Computed values

At the mBEEF level, La4Zn3Si5 [P-6m2] shows an electronic density of states near the Fermi level (within about 0.4 eV) of 0.435 states/eV per atom.

According to r²SCAN, LaCoSb2(100) surface [P4/nmm, no. 129] (film 8.7 angstroms in thickness) has a γ_surf of 0.88 J m-2.